Computed values

TiN(111) with θ(O) = 1 at the next N sites and θ(H) = 1/3 on top of the O, reaction O-H* + Hf(MeCp)2Me2 → O-Hf(MeCp)Me2* + MeCpH (Hf(MeCp)2Me2 = dimethylbis(methylcyclopentadienyl)hafnium), 1.62 nm² periodic slab model
functional: r2SCAN+rVV10
remark: this method missed its lab check on barriers; a higher saddle may lie on the way; an unconfirmed saddle
barrier height measured from the adsorbed state: 1.67 eV
ETS − E(separated reactants): 0.58 eV

bare amorphous HfO2, reaction [C6H5N]H* + Ru(EtCp)2 → [C6H5N]Ru(EtCp)* + EtCpH (Ru(EtCp)2 = bis(ethylcyclopentadienyl)ruthenium) at a full inhibitor layer of aniline (bound by aniline → C6H6N* + H*; 1.7 per nm²), 1.19 nm² cell
functional: ωB97M-V//r2SCAN+rVV10
remark: not checked against measurements; crowded by its periodic images; one patch of a glass that a learned potential made
barrier height measured from the adsorbed state: 3.94 eV

β-Si3N4(0001) with 6.0 OH and 6.0 NH per nm², carrying the product of O-H* + Ru(cymene)(chd) → O-Ru(cymene)(chd·H)*, reaction Ru(cymene)(chd·H)* + H2 → RuH(cymene)(chd·H)* + H* (with that H on an atom that held the fragment), 1.50 nm² cell
functional: HSE06-D3(BJ)//r2SCAN+rVV10
remark: not checked against measurements; a lower path may exist; the slab has a lower form
barrier height measured from the adsorbed state: 1.17 eV
ETS − E(separated reactants): 1.05 eV

α-cristobalite SiO₂(101) surface with 4.9 NH₂ groups per nm², reaction N-H* + Hf(MeCp)2Me(OMe) → N-Hf(MeCp)2Me* + MeOH (Hf(MeCp)2Me(OMe) = methoxo(methyl)bis(methylcyclopentadienyl)hafnium), 1.63 nm² periodic slab model
functional: ωB97M-V//r2SCAN+rVV10
remark: r2SCAN+rVV10 missed its lab check on barriers; the slab has a lower form; the surface is metastable, as it has a lower form
barrier height measured from the adsorbed state: 1.25 eV
ETS − E(separated reactants): 0.19 eV

amorphous MoO3 with 4.1 OH per nm² (a model of molybdenum's native oxide), carrying the product of Ru(dmbd)(CO)3 → Ru(dmbd)(CO)2* + CO, reaction Ru(dmbd)(CO)2* + H2 → Ru(dmbd)(CO)(H2)* + CO, 1.46 nm² periodic slab model
functional: HSE06-D3(BJ)//r2SCAN+rVV10
remark: not checked against measurements; from a constrained structure, not a true saddle; its electronic state is in doubt; one patch of a glass that a learned potential made; the precursor's own reaction is doubtful
barrier height measured from the adsorbed state: 1.08 eV
ETS − E(separated reactants): 0.84 eV

bare TaN(100) (cubic, distorted), reaction HfCl4 → HfCl3* + Cl* at a full inhibitor layer of acetic acid (bound by AcOH → C2H3O2* + ½ H2; 5.2 per nm²), 1.54 nm² periodic slab model
functional: optB88-vdW//r2SCAN+rVV10
remark: not checked against measurements; its electronic state is in doubt; the ideal slab's distortion is peculiar to this cell
barrier height measured from the adsorbed state: 1.76 eV

Si(100)-(2×1), with one H on each dimer atom, carrying the product of Mo(MeCp)(CO)2(NO) → Mo(MeCp)(CO)(NO)* + CO, reaction MoH(MeCp)(CO)(NO)* + H2 → MoH2(CO)(NO)* + MeCpH, 1.18 nm² periodic slab model
functional: r2SCAN+rVV10
remark: not checked against measurements; a lower path may exist
barrier height measured from the adsorbed state: 1.49 eV
ETS − E(separated reactants): 1.43 eV

bare (111) face of copper, reaction Ru(PhEt)(Et-chd) → C16H21Ru* + H* (by C-H scission; Ru(PhEt)(Et-chd) = (1-ethyl-1,4-cyclohexadiene)(ethylbenzene)ruthenium), 1.48 nm² periodic slab model
functional: r2SCAN+rVV10
remark: this method missed its lab check on barriers; a lower path may exist
barrier height measured from the adsorbed state: 1.22 eV
ETS − E(separated reactants): -0.07 eV